Computed values

Q: What does r2SCAN+rVV10 on rescaled r2SCAN geometries give for N at an interstitial site (N_i) in PtAl2 (Fm-3m, No. 225) (metastable site, N coordinated by 4 Al, Pt host atoms relaxed off their lattice sites, 0.94 Å from nearest ideal Pt site) (remark: not checked against measurements; the lowest interstitial has a host atom off its site, which may take a high barrier to reach)?
A: The relative energy (above r2SCAN's most stable site, which has N next to 4 Al, host Pt displaced off the lattice sites; without zero-point energy) is 0.11 eV.

Task: estimate the PBEsol ΔSCF on r2SCAN+rVV10 geometries result for an O atom (bonded to C, and to Al of the surface) of intact adsorbed HCHO on bare α-Al2O3(0001) (coverage 0.73 per nm²).
Answer: core-level O 1s binding energy (from the vacuum level of the adsorbate-free surface, calibrated to one measured line) 536.28 eV and core-level O 1s binding-energy shift (relative to the substrate's own line) 0.82 eV

Q: What does rev-vdW-DF2 give for the band of the symmetric Si-O stretch of O bonded to two Si (mixed with the symmetric Si-C stretch of CH3 bonded to Si; one mode per cell) at the reacting site after the step O-H* + SiMe3(NMe2) → O-SiMe3* + HNMe2 on fully OH-passivated Si(111) (one group on each first-layer atom) (simulation cell of 1.2 nm²) (remark: an idealized termination; the product may have lower forms)?
A: The harmonic wavenumber is 504 cm-1.

Task: estimate the DFT (r2SCAN) result for an In atom (with a share of the trapped electrons; neighbours O at 2.05, 2.14, 2.26 and 2.26 Å; nearest metal In at 3.01 Å; 1.89 Å from the defect) at an O vacancy (charge 0; the missing O was bonded to 3 In; nearest metals In at 1.7 Å, In at 1.9 Å, In at 2.0 Å, In at 3.6 Å and Zn at 3.7 Å) in amorphous oxide with a metal composition of In:Ga:Zn = 3:1:1 (remark: not checked against measurements; a learned potential made the glass; with the core hole its sign may differ).
Answer: initial-state In 1s binding-energy shift (relative to its element's mean in the defect-free film) 0.53 eV and initial-state In 1s binding-energy shift (relative to the same atom without the defect) 0.56 eV

Q: What does optB88-vdW//rev-vdW-DF2 give for the bond-breaking step IrH(CO)4* → Ir(CO)4* + hydrogen adatom on iridium (111) with a preadsorbed NH density of 5.8 nm⁻² (A = 1.03 nm²) (remark: the same calculation in rev-vdW-DF2 missed its lab check on clean surfaces' barriers; the layer rearranges into a higher form than its reference, and a lower one may exist)?
A: The energy of the transition state relative to the gas-phase reactant is -2.53 eV.

Task: estimate the hybrid DFT (HSE06) result for a pair made of a substitutional Ca impurity at the Ga site and a missing Ga atom (CaGa–VGa) in beta-Ga2O3 (charge -1, spin 1/2, on the Ga site with 4 O at a mean 1.84 Å and the Ga site with 6 O at a mean 2.00 Å, about C1 symmetry, nucleus: O with 1 O at 1.30 Å and 1 Ga at 1.97 Å, 1.3 Å from the atom with the most spin).
Answer: net p spin on the atom (in its PAW sphere) 0.386 electrons

Q: What does DFT-PBEsol give for Sn-doped monoclinic ZrO2 (P21/c) with 6.25% of cation sites substituted (epitaxially strained to the (111) plane of the polar phase at 0% biaxial strain, in its own lowest-energy orientation, single Zr30Sn2O64 SQS) (remark: not checked against measurements; the monoclinic phase is strongly distorted)?
A: The energy relative to the polar Pca21 film is 23.8 meV per formula unit.

Q: What does DD-PBE0 on HSE06 geometries give for a pair made of a substitutional C impurity at the O site and a substitutional Mg impurity at the Zr site (CO–MgZr) in m-ZrO2 (charge 0, spin 1, on the O site with 3 Zr at a mean 2.09 Å, about C1 symmetry, nucleus: C with 1 O at 1.32 Å, 3 Zr at 2.36 to 2.71 Å and 1 Mg at 2.40 Å, part of the defect and with the most spin)?
A: The isotropic ¹³C hyperfine coupling a is 45.1 MHz, the axial ¹³C hyperfine coupling b (A∥ = a + 2b) is -30.0 MHz and the net spin on the atom (in its Voronoi cell) is 1.185 electrons.